We ran transition-state theory on rev-vdW-DF2//r2SCAN+rVV10 on the reaction [C4H9S]* + Hf(NO3)4 → NO3* + [C4H9S]Hf(NO3)3 at a full inhibitor layer of butanethiol (bound by BuSH → C4H9S* + ½ H2; 5.7 per nm²) on bare Ru(0001) (1.57 nm² cell, gas at 10 Pa) (remark: not checked against measurements; from a constrained structure, not a true saddle; the adsorbed precursor is ionized, so this holds only at about one per cell; the final products' energy is unknown; with estimated vibrations) and found that its log₁₀ of the net reaction rate per surface site (s⁻¹) at 150 °C, side reactions ignored is -46.7, its log₁₀ of the net reaction rate per surface site (s⁻¹) at 250 °C, side reactions ignored is -38.1 and its log₁₀ of the net reaction rate per surface site (s⁻¹) at 350 °C, side reactions ignored is -32.3. We ran PBE0-D3(BJ) on the gas-phase reaction Co(C2H4)(CO)2(NO) → Co(CO)2(NO) + C2H4 (remark: this method missed its lab check; the functionals disagree widely) and found that its bond dissociation enthalpy, ΔH_298 is 100.9 kJ mol⁻¹ and its reaction entropy at a temperature of 298 K and a pressure of 1 bar is 164 J/(mol K). We ran DFT-r2SCAN on interstitial Mg in ferroelectric LiTaO3 (R3c) (remark: a lower state may be missing; the guest may have taken a host atom's site) and found that its number of unpaired electrons per defect of charge +2 is 0.0. When the initial uptake of HfCl4 with no inhibitor on bare Cu(111) versus β-Si3N4(0001) with 6.0 Si-H and 6.0 NH per nm² (precursor at 10 Pa) is calculated with transition-state theory on rev-vdW-DF2//r2SCAN+rVV10 (no better than guessing on published processes) (remark: this method missed its lab check on sticking probabilities; first steps on ideal surfaces, not a film's selectivity; the limits are for a further step that takes 1 s or no time; this approach missed its lab check on selectivity; uptake on H-terminated Si3N4 may be too low), the lower limit of log10 of the uptake rate on Cu(111) over that on H-terminated Si3N4 (150 °C) is 9.3, the lower limit of log10 of the uptake rate on Cu(111) over that on H-terminated Si3N4 (250 °C) is 5.5, the lower limit of log10 of the uptake rate on Cu(111) over that on H-terminated Si3N4 (350 °C) is 2.8, the upper limit of log10 of the uptake rate on Cu(111) over that on H-terminated Si3N4 (150 °C) is 24.8, the upper limit of log10 of the uptake rate on Cu(111) over that on H-terminated Si3N4 (250 °C) is 21.0 and the upper limit of log10 of the uptake rate on Cu(111) over that on H-terminated Si3N4 (350 °C) is 18.4. When the reaction CH3* + O* → CH2* + OH* on Rh(211) is calculated with RPBE//rev-vdW-DF2 (remark: not checked against measurements), the ΔE_rxn (species adsorbed separately) is -0.17 eV. When gaseous Nb(NMe2) (name: (dimethylamido)niobium) is calculated with ωB97M-V//ωB97X-D3(BJ), the ground-state spin multiplicity (2S + 1) is 5. When an inhibitor layer of 1,2-ethanedithiol (bound by ethanedithiol → C2H5S2* + H*, opening a bond of the surface) on a-SiO2 (4.1 OH/nm²) (1.45 nm² cell) is calculated with r2SCAN+rVV10 (remark: this method missed its lab check on layers' densities and losses; one patch of a glass that a learned potential made; sensitive to the site; the slab has a lower form; this layer may not form), the differential adsorption reaction energy per molecule, 0 → 0.7 molecules/nm² (negative = exothermic) is -1.30 eV, the differential adsorption reaction energy per molecule, 0.7 → 1.4 molecules/nm² (negative = exothermic) is -0.02 eV, the differential adsorption reaction energy per molecule, 1.4 → 2.1 molecules/nm² (negative = exothermic) is -0.28 eV, the differential adsorption reaction energy per molecule, 2.1 → 2.8 molecules/nm² (negative = exothermic) is -0.20 eV, the differential adsorption reaction energy per molecule, 2.8 → 3.4 molecules/nm² (negative = exothermic) is -0.36 eV and the differential adsorption reaction energy per molecule, 3.4 → 4.1 molecules/nm² (negative = exothermic) is 0.16 eV. We ran r2SCAN+rVV10 on a free-standing (112) film of 8 cation layers cut from tetragonal (P42/nmc) Hf0.5Zr0.5O2 (indexed on a 3.6 × 3.6 × 5.2 Å cell, Hf and Zr in alternate planes, with 1 H2O taken up on each face per 37 Å² cell) (remark: not checked against measurements) and found that its E_rel of the parent crystal (reference: bulk monoclinic P21/c) is 94.9 meV per cation. When I abstraction from SiI3OC(CH3)(CHC(CH3)(O))* by the Ru/Si-terminated CsCl-type RuSi(110) surface to give SiI2OC(CH3)(CHC(CH3)(O))* and I* is calculated with rev-vdW-DF2 (remark: this method missed its lab check; a lower, chelated state may have been missed; it probably has a faster way to split), the Ea from the adsorbed reactant is 0.13 eV. When Ge_i diffusion in sapphire (aluminum(III) oxide) (path: the lowest for long-range travel, charge +4) is calculated with DFT-PBEsol (remark: a rival form or path lies close; not checked against measurements), the migration volume ΔVm = ∂Em/∂P is 7.2 Å³, the slope of migration energy vs. tensile biaxial strain in the (001) plane is -25 meV/%, the smallest signed change in migration barrier per unit tensile strain over all orientations, uniaxial stress along [100] is -61 meV/% and the upper limit over orientations of the slope of hopping barrier versus tensile strain, uniaxial loading along [100] is 23 meV/%. We ran binary-encounter-Bethe (BEB) theory on Hartree-Fock orbitals with an ωB97M-V threshold on gaseous InMe2(Me-amd) (name: (N,N'-dimethylacetamidinato)dimethylindium) (remark: not checked against measurements) and found that its maximum total electron ionization cross section σ_max is 24.2 Å² and its electron energy at which the ionization cross section peaks is 76 eV. We ran r2SCAN+rVV10 with PBEsol's Born charges and ε∞ on perovskite BaSnO3 ((001) film at +2% biaxial strain, space group P4/mmm, pseudocubic axes a ≤ b, single domain at 0 K and fixed strain) (remark: not checked against measurements) and found that its average static dielectric constant is 21.1, its out-of-plane static dielectric constant is 17.3, its static εr (E ∥ a) is 22.9, its total (electronic + ionic) dielectric constant along b is 22.9 and its static k value in the c direction is 17.3. We ran r2SCAN+rVV10 on initially bare MgO(100), after adsorbing 5.7 HBr per nm² (1.41 nm² cell) (remark: a rebuilt layer, which a real surface needn't reach) and found that its E_vac(modified) − E_vac(unmodified), each relative to the potential deep in the slab is 2.73 eV. When glide on (111) with slip vector 1/2[1-10] in gallium(III) antimonide (GaSb) (F-43m) (in the glide set) is calculated with PBEsol on r2SCAN geometries (remark: not checked against measurements), the γ_usf, relaxed parallel as well as perpendicular to the slip plane is 1056 mJ/m². We ran scalar-relativistic r2SCAN on a pair of neutral F and Si atoms in vacuum (lowest electronic state found, spin-unrestricted) and found that its net number of unpaired spins at a separation of 0.8 Å is 1, its net number of unpaired spins at a separation of 0.9 Å is 1, its net number of unpaired spins at a separation of 1 Å is 1, its net number of unpaired spins at a separation of 1.1 Å is 1, its net number of unpaired spins at a separation of 1.2 Å is 1 and its net number of unpaired spins at a separation of 1.3 Å is 1. When the thermal ALD cycle MoOCl4 → purge → Si2H6 → purge for MoSi2 on Si-terminated MoSi2(112) of the tetragonal phase (doses: 10 Pa for 2 s then 100 Pa for 10 s, with 5 s purges) is calculated with a mean-field microkinetic model on optB88-vdW//rev-vdW-DF2 (worse than guessing on published processes) (remark: this model missed its lab check; some by-products' volatility is assumed; saturation is unsure, as dense layers rebuild the surface; no growth of MoSi2, with solid SiO2 favoured; that may be false, as this functional puts deposition too far uphill), the net Mo deposition per ALD cycle at 100 °C is 0.00 atoms/nm², the net Si deposition per ALD cycle at 100 °C is 0.00 atoms/nm², the net Mo deposition per ALD cycle at 300 °C is 0.00 atoms/nm², the net Si deposition per ALD cycle at 300 °C is 0.00 atoms/nm², the net Mo deposition per ALD cycle at 400 °C is 0.00 atoms/nm² and the net Si deposition per ALD cycle at 400 °C is 0.00 atoms/nm².